DFT results

WSi2 [No. 139], Mg incorporated on the W sublattice by DFT (r2SCAN) → QTAIM atomic charge q(Mg) 1.63 e, Mg site moment, m(Mg) 0.0 μ_B, relaxation volume 5.6 Å³, closest Mg-Si contact 2.65 Å, closest Mg-W contact 3.19 Å
alpha-Al2O3 [No. 167], complex of interstitial H and Mg incorporated on the Al sublattice, charge 0, atom: Mg with 6 O at 1.87 to 2.22 Å and 1 H at 1.97 Å, part of the defect by DFT (r2SCAN) → ground-state partial charge on magnesium from Bader analysis 1.65 e
InGaZnO4 (amorphous, bare surface), Mg atom (bonded to 2 C, and to 2 O of the surface) of intact adsorbed MgCp2, adsorption density 0.86 nm⁻² by r2SCAN on r2SCAN+rVV10 geometries (remark: one small patch, and a learned potential made the glass; partly dissociated, with a bond stretched by over 18%; at best metastable, as a reacted form is lower) → initial-state Bader charge of Mg (no core hole) 1.66 e, Mg Bader charge (core-hole state, incl. hole charge) 2.12 e, number of electrons gained by the adsorbate on core-hole formation from Bader analysis, which overestimates the charge transfer 0.25
an extra Mg atom in amorphous Cu50Ta50, relaxed from the largest voids, mean over sites by DFT (r2SCAN) (remark: a learned potential made the glass) → Bader charge of Mg at the transition state of the easiest hop 1.53 e, Bader volume of Mg at the transition state of the easiest hop 5.3 Å³, μ(Mg) at the saddle point, lowest-barrier hop 0.0 μ_B, first-neighbor distance of Mg at the saddle of the hop with the lowest activation energy 2.37 Å
MgO(100) (clean surface), surface Mg atom (bonded to 5 O, and to N of the adsorbate; 0.1 Å above the adsorbate-free surface's top heavy atom) beside intact adsorbed SiMe3(NMe2), adsorption density 0.71 nm⁻² by r2SCAN on r2SCAN+rVV10 geometries → initial-state Bader charge of Mg (no core hole) 1.68 e, Mg Bader charge (core-hole state, incl. hole charge) 2.26 e
CoSi2 [Fm-3m], Mg migration by the interstitial mechanism by DFT (r2SCAN) → QTAIM charge of Mg in the ground-state configuration 1.63 e, magnetic moment of the magnesium atom in the minimum-energy configuration 0.0 μ_B, relaxation volume Ω_rel of the lowest-energy state 11.6 Å³, d_min(Mg-Si) in the lowest-energy configuration 2.47 Å, d_min(Mg-Co) in the lowest-energy configuration 2.62 Å
Os [P63/mmc], Mg on Os's site at the I2 stacking fault on (0001) by DFT (r2SCAN) → Bader charge on Mg at the site closest to the fault plane 1.62 e, distance between magnesium and its closest atom, for Mg on the site nearest the fault plane 2.765 Å, Bader charge on Mg in the bulk-like region far from the fault 1.62 e, shortest interatomic distance to Mg at a site far from the fault 2.719 Å, defect relaxation volume away from the fault, in the bulk-like region 1.7 Å³
alpha-quartz SiO2 [No. 154], complex of Sn incorporated on the Si sublattice and Mg incorporated on the Si sublattice, charge -2, atom: Mg with 4 O at 1.87 to 1.93 Å, part of the defect by DFT (r2SCAN) → ground-state partial charge on magnesium from Bader analysis 1.66 e
Mo [No. 229], magnesium on the molybdenum sublattice at the γus configuration for (110) slip by 1/2[1-11] by DFT (r2SCAN) → Bader charge on Mg at the site closest to the fault plane 1.55 e, distance between magnesium and its closest atom, for Mg on the site nearest the fault plane 2.764 Å, Bader charge on Mg in the bulk-like region far from the fault 1.56 e, shortest interatomic distance to Mg at a site far from the fault 2.778 Å, defect relaxation volume away from the fault, in the bulk-like region 0.8 Å³
bare Co(0001) slab, Mg atom (in C5H5Mg; bonded to 5 C, and to 3 Co of the surface) of reacted MgCp2 (split into C5H5Mg (on Co) and C5H5 (on Co)), adsorption density 1.19 nm⁻² by r2SCAN on r2SCAN+rVV10 geometries (remark: other products may be lower) → initial-state Bader charge of Mg (no core hole) 1.53 e, Mg Bader charge (core-hole state, incl. hole charge) 1.18 e, number of electrons gained by the adsorbate on core-hole formation from Bader analysis, which overestimates the charge transfer 1.30
one Mg atom on free-standing monolayer h-BN with a four-atom hole (one N and its three neighbours) whose 6 rim atoms each carry one H, where it lands by r2SCAN+rVV10 → electrons lost by Mg according to Bader charge analysis 0.08 e, atomic moment of magnesium by Hirshfeld analysis 0.00 μ_B, net magnetic moment (spin) 0 μ_B, shortest Mg–B distance d_min 3.62 Å
monoclinic ZrO2, complex of Mg incorporated on the Zr sublattice and C incorporated on the O sublattice, charge +2, on the O site with 3 Zr at 2.05 to 2.16 Å, atom: Mg with 6 O at 1.96 to 2.45 Å and 1 C at 2.35 Å, part of the defect by DFT (r2SCAN) → ground-state partial charge on magnesium from Bader analysis 1.68 e
excess Mg atom in non-crystalline MgAl2O4, in the +2 charge state, mean over the most stable site of each cell by DFT (r2SCAN) (remark: a learned potential made the glass) → electrons lost by Mg according to Bader charge analysis 1.75 e, net magnetic moment (spin) 0 μ_B
ZnO, complex of Mg incorporated on the Zn sublattice and Al incorporated on the Zn sublattice, charge +1, atom: Mg with 4 O at 1.95 to 2.01 Å, part of the defect by DFT (r2SCAN) → ground-state partial charge on magnesium from Bader analysis 1.66 e
Al3Sc [No. 221], Mg incorporated on the Al sublattice by DFT (r2SCAN) → QTAIM atomic charge q(Mg) 1.47 e, Mg site moment, m(Mg) 0.0 μ_B, relaxation volume 6.0 Å³, closest Mg-Al contact 2.91 Å, closest Mg-Sc contact 2.94 Å
NiSi [Pnma], Mg migration by the interstitial mechanism, axes b < a < c by DFT (r2SCAN) → QTAIM charge of Mg in the ground-state configuration 1.60 e, magnetic moment of the magnesium atom in the minimum-energy configuration 0.0 μ_B, relaxation volume Ω_rel of the lowest-energy state 22.4 Å³, d_min(Mg-Ni) in the lowest-energy configuration 2.38 Å, d_min(Mg-Si) in the lowest-energy configuration 2.45 Å
bixbyite In2O3, complex of a vacancy on the O sublattice and Mg incorporated on the In sublattice, charge +1, on the In site with 6 O at 2.13 to 2.23 Å, atom: Mg with 5 O at 2.01 to 2.13 Å, part of the defect by DFT (r2SCAN) → ground-state partial charge on magnesium from Bader analysis 1.68 e
Mg adatom on free-standing 1H-WSe2 monolayer with a WSe_3 vacancy cut from the upper face, one W removed with three of its Se neighbours, landing site for approach from below by r2SCAN+rVV10 → electrons lost by Mg according to Bader charge analysis 1.58 e, atomic moment of magnesium by Hirshfeld analysis 0.00 μ_B, net magnetic moment (spin) 0 μ_B, shortest Mg–Se distance d_min 2.50 Å, shortest Mg–W distance d_min 2.87 Å
beta-Si3N4 [P63/m], C on Si's site next to Mg on Si's site, charge 0, atom: Mg with 4 N at 1.93 to 2.07 Å, part of the defect by DFT (r2SCAN) → ground-state partial charge on magnesium from Bader analysis 1.63 e